{"formula": "BiSiS3", "sg": "R-3, no. 148", "xc": "r2SCAN+rVV10", "theoretical band gap [eV]": 1.28}
{"formula": "Cs4Sb2O5", "sg": "Cm, no. 8", "xc": "HSE", "theoretical band gap [eV]": 3.81}